compound	symmetry	functional	remark	mixing enthalpy with respect to P63/mmc Nb$_{2}$AuC and P63/mmc Nb$_{2}$SnC [meV/atom]
Nb4SnAuC2	C2/m	HSE06	doubtful: the cell and its end members may not have kept one structure	-64.42